Computed values

According to HSE06, Ir on Al's site in wurtzite AlN in P63mc (remark: a charge may not be stable) has a lowest charge state that is stable of -4 e.
According to r2SCAN+rVV10 with HSE06 band edges, Ga_Mo in 2H-MoS₂ (remark: a charge may not be stable; a lower state may be missing; this method missed its lab check) has a lowest charge state that is stable of -3 e.
According to DD-RSH-CAM, Znᵢ in ordered Sc₀.₁₂₅Al₀.₈₇₅N in Cm (atomically ordered alloy) (remark: a charge may not be stable; a lower state may be missing; this method missed its lab check) has a lowest charge state that is stable of -2 e.
According to HSE06, In_Si in α-Si₃N₄ in P31c (Wyckoff 6c, CN = 4 (N), d_avg = 1.74 Å) (remark: the carriers may be the host's own; a charge may not be stable; not checked against measurements) has a lowest charge state that is stable of -3 e.
At the r2SCAN with HSE06 band edges level, Pᵢ in tetragonal perovskite TiBaO₃ (remark: the perfect host is probably unstable at 0 K; a lower state may be missing; a charge may not be stable; a further charge may be stable) shows a lowest charge state that is stable of -1 e.
According to DD-RSH-CAM, Ru on Si's site in 4H-SiC in P63mc (on the 2b site with 4 C neighbours at a mean 1.89 Å) has a lowest charge state that is stable of -1 e.
According to r2SCAN+rVV10 with HSE06 band edges, Wᵢ in GaSb (remark: a lower state may be missing; a further charge may be stable) has a lowest charge state that is stable of 0.00 e.
At the HSE06 level, Fᵢ in polar orthorhombic ZrO₂ (remark: a lower state may be missing; a further charge may be stable; this method missed its lab check) shows a lowest charge state that is stable of -1 e.
According to DD-RSH-CAM, Y on W's site in 2H-WS2 in P63/mmc (remark: a charge may not be stable; this method missed its lab check) has a lowest charge state that is stable of -3 e.
According to DD-RSH-CAM, interstitial As in Ta3N5 in Cmcm (remark: a lower state may be missing; a further charge may be stable; a charge may not be stable; this method missed its lab check) has a lowest charge state that is stable of -1 e.
At the r2SCAN with HSE06 band edges level, Taᵢ in zinc-blende BN (remark: a lower state may be missing) shows a lowest charge state that is stable of -1 e.
According to r2SCAN+rVV10 with HSE06 band edges, interstitial B in AlSb in F-43m (remark: a lower state may be missing) has a lowest charge state that is stable of -1 e.